r2SCAN+SOC gives Ta3C2Si in P63/mmc (-1% biaxial strain in the (0001) plane) a density of states within about 0.4 eV of the Fermi level of 0.423 states/eV per atom.